Simulation summary

Crystal	Case	Functional	Remark	Initial-state Zn 1s binding energy relative to the average for zinc in the defect-free film [eV]	Defect-induced initial-state shift in the Zn 1s binding energy of the same atom [eV]
amorphous InGaZnO4 of low density (5.24 g/cm³)	Zn atom (bonded to 4 O; 3.01 Å from the defect) at interstitial H (charge -1; as H on metal; nearest metals In at 1.7 Å, Ga at 2.7 Å, Zn at 3.0 Å, Zn at 3.3 Å and Ga at 3.5 Å)	r²SCAN	not checked against measurements; a learned potential made the glass; usually not the lowest form at this charge; without the cell's charged background, about 0.2 eV higher per unit of positive charge; with the core hole its sign may differ	0.27	0.09